Simulation summary

Q: What does HSE06 hybrid DFT give for tetragonal copper(I) sulfide?
A: The high-frequency dielectric constant is 8.97, the refractive index is 2.99, the optical anisotropy Δn is 0.074, the reflectance in the transparent region below the gap is 0.249 and the high-frequency polarizability α_∞ is 7.57 Å³ per formula unit.

Task: estimate the r2SCAN meta-GGA result for Ca2CdP2 (space group Cmc2_1).
Answer: high-frequency dielectric constant 8.31, ionic contribution to the dielectric constant 8.02, refractive index 2.88, optical anisotropy Δn 0.054, reflectance in the transparent region below the gap 0.235 and high-frequency polarizability α_∞ 20.1 Å³ per formula unit

Task: estimate the r2SCAN+U and HSE06 result for Ca2MnO4 (space group I4/mmm).
Answer: high-frequency dielectric constant 4.92, ionic contribution to the dielectric constant 18.1, refractive index 2.22, optical anisotropy Δn 0.039, reflectance in the transparent region below the gap 0.143 and high-frequency polarizability α_∞ 10.9 Å³ per formula unit

Task: estimate the r2SCAN and r2SCAN+rVV10 result for laurionite-type barium hydroxide iodide.
Answer: high-frequency dielectric constant 3.42, ionic contribution to the dielectric constant 4.72, refractive index 1.85, optical anisotropy Δn 0.053, reflectance in the transparent region below the gap 0.089 and high-frequency polarizability α_∞ 10.5 Å³ per formula unit

Task: estimate the r2SCAN meta-GGA result for CuGaSeS (space group Cc).
Answer: high-frequency dielectric constant 8.35, ionic contribution to the dielectric constant 2.42, refractive index 2.89, optical anisotropy Δn 0.045, reflectance in the transparent region below the gap 0.236 and high-frequency polarizability α_∞ 13.7 Å³ per formula unit

Task: estimate the r2SCAN and r2SCAN+rVV10 result for YBiOS2 (space group P4/nmm).
Answer: high-frequency dielectric constant 12.1, ionic contribution to the dielectric constant 89.7, refractive index 3.49, optical anisotropy Δn 1.309, reflectance in the transparent region below the gap 0.307 and high-frequency polarizability α_∞ 20.0 Å³ per formula unit

Q: What does HSE06 hybrid DFT give for monoclinic CeTaO4 (space group P21/c)?
A: The high-frequency dielectric constant is 4.46, the refractive index is 2.11, the optical anisotropy Δn is 0.049, the reflectance in the transparent region below the gap is 0.128 and the high-frequency polarizability α_∞ is 10.3 Å³ per formula unit.

Task: estimate the r2SCAN and HSE06 result for BaRuO4 (space group P2_1/c).
Answer: high-frequency dielectric constant 3.49, ionic contribution to the dielectric constant 9.27, refractive index 1.87, optical anisotropy Δn 0.103, reflectance in the transparent region below the gap 0.092 and high-frequency polarizability α_∞ 11.2 Å³ per formula unit

Q: What does r2SCAN meta-GGA give for CdBeSe2 (space group Pna2_1)?
A: The high-frequency dielectric constant is 6.08, the ionic contribution to the dielectric constant is 3.24, the refractive index is 2.47, the optical anisotropy Δn is 0.065, the reflectance in the transparent region below the gap is 0.179 and the high-frequency polarizability α_∞ is 13.3 Å³ per formula unit.

Task: estimate the HSE06 hybrid DFT result for PtSnF6 (space group C2/m).
Answer: high-frequency dielectric constant 2.50, refractive index 1.58, optical anisotropy Δn 0.099, reflectance in the transparent region below the gap 0.051 and high-frequency polarizability α_∞ 9.00 Å³ per formula unit

Task: estimate the r2SCAN+rVV10 and HSE06 result for monoclinic europium(II) iodide.
Answer: high-frequency dielectric constant 4.10, ionic contribution to the dielectric constant 3.57, refractive index 2.02, optical anisotropy Δn 0.044, reflectance in the transparent region below the gap 0.115 and high-frequency polarizability α_∞ 14.5 Å³ per formula unit

Q: What does r2SCAN and HSE06 give for Y2BiIrO8 (space group Cmmm)?
A: The high-frequency dielectric constant is 5.78, the ionic contribution to the dielectric constant is 12.5, the refractive index is 2.41, the optical anisotropy Δn is 0.763, the reflectance in the transparent region below the gap is 0.170 and the high-frequency polarizability α_∞ is 24.1 Å³ per formula unit.